Calculated properties

HSE06-D3(BJ)//r²SCAN+rVV10 run on α-cristobalite SiO₂ cut along the (101) plane and hydroxylated to 4.9 Q³ Si–OH groups per nm², etch step (*NH)2(*O)SiF + HF(g) → (*NH)2SiF2 + *OH (HF breaking the Si-O back bond; NH in place of two of the site's O neighbours), simulation cell of 1.63 nm² (remark: not checked against measurements) finished: adsorption energy before reaction (negative if bound) = -0.63 eV, reaction energy (from the separated reactants to the product) = -0.03 eV, reaction energy (from the separated reactants to the product, at the best site found) = -0.11 eV
LAK on r²SCAN geometries run on amorphous InGaZnO₄ (a-InGaZnO₄), O atom (bonded to 2 Ga and 2 Zn; to 1 Ga and 2 Zn without the defect; 3.53 Å from the defect) at an O vacancy (charge 0; the missing O was bonded to 2 Ga and 2 Zn; nearest metals Ga at 1.4 Å, Zn at 1.6 Å, Zn at 2.3 Å, Ga at 2.4 Å and Zn at 3.5 Å) (remark: such values missed their lab check; a learned potential made the glass) finished: quadrupole coupling C_Q of ¹⁷O = -2.92 MHz